## Pd₂AuIn (space group P4/mmm), Cd substitutional on Au, 1 in 8
SCAN+rVV10 results
remark: doubtful: it includes the strain energy of another functional's geometry
substitutional energy: 0.00 eV

## Ba₂SiSe₄ (space group P2₁/m), Sn substitutional on Si, 1 in 4
TM results
remark: doubtful: it includes the strain energy of another functional's geometry
substitutional energy: 0.79 eV

## YCu2BiO2Se2 (space group P4mm), S substituting for Se (site 1 of 2), 1 in 8
LDA results
remark: doubtful: it includes the strain energy of another functional's geometry
substitutional energy: -0.41 eV

## CrNbCN (space group R3m), Sn substitutional on Nb, 1 in 7
r2SCAN results
substitutional energy: 4.98 eV

## Ga₄SnSb₂Te (space group I4̄2m), I substitutional on Te, 1 in 4
r2SCAN+D3(BJ)+SOC results
remark: doubtful: it includes the strain energy of another functional's geometry
substitutional energy: 0.94 eV

## TiPtCu4 (space group F-43m), Hf substituting for Ti, 1 in 4
r2SCAN-L results
remark: doubtful: it includes the strain energy of another functional's geometry
substitutional energy: -0.74 eV

## Au₅Ag (space group Cmmm), Pd substitutional on Ag, 1 in 6
PBEsol results
substitutional energy: -0.15 eV

## lutetium trihydride (space group P3̄c1), Ba substitutional on Lu, 1 in 6
vdW-DF-C09 results
remark: doubtful: it includes the strain energy of another functional's geometry
substitutional energy: 3.45 eV

## BaMg₂Ag₄Zn (space group R3̄m), Au substitutional on Ag (13-fold site), 1 in 16
PET-OMat-S (machine-learned potential) results
substitutional energy: -0.64 eV

## caesium tetrafluoroborate (space group Pnma), Ra substitutional on Cs, 1 in 4
r2SCAN+rVV10 results
substitutional energy: 1.32 eV

## 4H(b)-tantalum diselenide, P substitutional on Se (site 1 of 2), 1 in 24
PET-OMAD-S (machine-learned potential) results
remark: doubtful: it includes the strain energy of another functional's geometry
substitutional energy: 0.91 eV

## Nb₁₃Pd₃ (space group Amm2), Mo substitutional on Nb (site 5 of 7), 1 in 26
r2SCAN results
substitutional energy: 0.20 eV